DFT results

When ZrHfPb$_{2}$O$_{6}$ in P4/mmm, no. 123 is calculated with rSCAN (remark: doubtful), the electron effective mass is 0.29 m_0.
When ordered Ge$_{0.0625}$Si$_{0.9375}$ in Amm2, no. 38 (biaxial ε$_{∥}$ = +1.5%, (010) plane) is calculated with revTPSS (remark: doubtful), the electron effective mass is 0.48 m_0.
When Al$_{3}$BiLa$_{2}$O$_{9}$ in Cmmm, no. 65 is calculated with LAK, the electron effective mass is 0.72 m_0.
When ScYSi$_{2}$O$_{7}$ in C2, no. 5 (biaxial ε$_{∥}$ = +1.5%, (001) plane) is calculated with LDA, the electron effective mass is 1.98 m_0.
When CdInAlO4 in R3m (+1.6% biaxial strain in the (11-20) plane) is calculated with PBEsol, the electron effective mass is 0.21 m_0.
When MgSn5O6 in Cm (+2.4% uniaxial strain along [010]) is calculated with r2SCAN (remark: doubtful), the electron effective mass is 0.39 m_0.
When GaScYN$_{3}$ in P3m1, no. 156 (under uniaxial strain of +2% in the [11-20] direction) is calculated with PBE (remark: doubtful), the electron effective mass is 0.35 m_0.
We ran PBEsol on ordered Hg$_{0.25}$Zn$_{0.75}$Se in Cm, no. 8 (at the lattice parameters of HgZn$_{3}$S$_{4}$) (remark: doubtful: the cells may differ in a second way, such as a distortion that only some of them made, so their differences needn't come from the stated change) and found that its electron effective mass is 0.10 m_0.
When CO$_{2}$ in P3$_{2}$21, no. 154 (under an applied pressure of 5 GPa) is calculated with GLLB-SC, the electron effective mass is 1.24 m_0.
We ran r2SCAN on a two-dimensional crystal of In$_{2}$BaTe$_{4}$ and found that its electron effective mass is 0.33 m_0.
We ran GFN1-xTB (tight binding) on a sheet of MoSSe and found that its electron effective mass is 0.56 m_0.
We ran PBEsol on ordered Ta$_{0.5}$Nb$_{0.5}$N in Imm2, no. 44 and found that its electron effective mass is 0.45 m_0.
When Zn$_{10}$SSe$_{8}$Te in Cm, no. 8 (biaxial ε$_{∥}$ = -2%, (001) plane) is calculated with PBE+D3(BJ), the electron effective mass is 0.11 m_0.
We ran PBEsol on LiLaTe2O8 in I-4 and found that its electron effective mass is 0.47 m_0.
We ran WC on TiSiC$_{2}$ in P6$_{3}$mc, no. 186 and found that its electron effective mass is 0.67 m_0.
When ordered WS$_{0.75}$Se$_{1.25}$ in P3m1, no. 156 (biaxial ε$_{∥}$ = +1%, (0001) plane) is calculated with LDA, the electron effective mass is 0.40 m_0.
We ran PBEsol on VNbO$_{5}$ in Cm, no. 8 (biaxially strained by -3.6% in the (001) plane, cell otherwise fixed) and found that its electron effective mass is 1.36 m_0.
We ran PBE on PbRbI$_{2}$Br in P4/mmm, no. 123 and found that its electron effective mass is 0.18 m_0.
When Al2BN4Y in P3m1 is calculated with LDA (remark: doubtful), the electron effective mass is 0.41 m_0.
We ran PBEsol on SnSi7C8 in R3m (+1.2% shear strain between [0001] and [1-100]) (remark: doubtful) and found that its electron effective mass is 0.46 m_0.
We ran PBEsol on CuAgAl2Se4 in I-4 (+1% biaxial strain in the (001) plane) and found that its electron effective mass is 0.11 m_0.
When WHfO$_{5}$ in C2, no. 5 is calculated with r2SCAN, the electron effective mass is 2.33 m_0.
We ran PBE+D2 on Ge$_{4}$SSe$_{2}$Te in Pm, no. 6 (remark: doubtful) and found that its electron effective mass is 0.23 m_0.
When BiLiF$_{4}$ in R-3m, no. 166 is calculated with PBE (remark: doubtful), the electron effective mass is 1.31 m_0.
We ran PBEsol on ordered AlP$_{0.375}$As$_{0.625}$ in R3m, no. 160 and found that its electron effective mass is 0.32 m_0.
We ran PBEsol on MgCaLi$_{2}$AsPO$_{8}$ in P3, no. 143 and found that its electron effective mass is 0.58 m_0.
When cubic BAs is calculated with PW91, the electron effective mass is 0.30 m_0.
We ran PBE on Mg2ZrGeO6 in R3 and found that its electron effective mass is 0.54 m_0.
When α-NaN$_{3}$ (under an applied pressure of 6 GPa) is calculated with rev-vdW-DF2 (remark: doubtful), the electron effective mass is 2.09 m_0.
We ran LDA on ZnSnSi2O7 in C2 and found that its electron effective mass is 0.39 m_0.
We ran PBE on Ba2SrZrTi2O9 in Cmmm and found that its electron effective mass is 0.65 m_0.
When ZrHfGe$_{2}$O$_{8}$ in I-4, no. 82 (biaxial ε$_{∥}$ = +1%, (001) plane) is calculated with PBE, the electron effective mass is 0.81 m_0.